DFT results

| compound | space group | system | functional | remark | maximum local spin moment [Bohr magnetons] |
|---|---|---|---|---|---|
| ReK$_{3}$C$_{4}$N$_{4}$O$_{2}$ | #2 | neutral oxygen vacancy, simulation box of 28 atoms | HSE06 | doubtful: the result may have an error that comes from the set-up or the analysis | 0.496 |
| MnCsO$_{6}$At | #149 | - | BEEF-vdW | - | 2.585 |
| PdRb$_{2}$SSe | #44 | neutral palladium vacancy, simulation box of 35 atoms | HISS | - | 0.339 |
| Al2MnWO8 | Cmmm | - | TASK | - | 3.046 |
| CuNaRbP | #11 | neutral phosphorus vacancy, simulation box of 32 atoms | DD-r²SCANH | doubtful: the result may have an error that comes from the set-up or the analysis | 0.025 |
| CrMnF$_{5}$ | #15 | - | PBEsol | - | 4.199 |
| ordered RbCl$_{0.75}$Br$_{0.25}$ | #139 | substitutional tellurium impurity at the chlorine site (site 1 of 2), 1 of 15 replaced | DD-r²SCANH | doubtful: differences from other cells or methods may come from unequal k-meshes, smearings or other settings | 0.588 |
| VK$_{2}$Cl$_{3}$F (010) | #71 | 7.3 Å slab | r2SCAN | not the ground state | 2.399 |
| rhombohedral KNbO3 | R3m | Ni substituting for Nb, 25% Ni | r2SCAN | - | 0.110 |
| Mg3MnO4 | Pmmm | - | mBJ | - | 4.462 |
| RbKMnF6 | F-43m | - | r2SCAN | - | 2.573 |
| MnV$_{2}$Br$_{6}$ | #12 | - | r²SCAN+rVV10 | not the ground state | 4.618 |